Calculated properties

DFT-HSE06 gives Sr<sub>2</sub>Cu<sub>2</sub>HgO<sub>2</sub>Se<sub>2</sub> [I4/mmm] an incompressibility of 69 GPa. SevenNet-l3i5 (machine-learned potential) predicts that TaNbMo<sub>2</sub> [Fm-3m] (remark: without LO-TO splitting) has a highest optical phonon frequency at Γ of 157 cm^-1.